We ran r²SCAN on wurtzite-stannite Cu₂CdSiSe₄ (uniaxially strained by +2% along [010]) and found that its elastic strain energy is 1.871 meV per atom and its axial stress under uniaxial loading (tensile positive) is 1.343 GPa.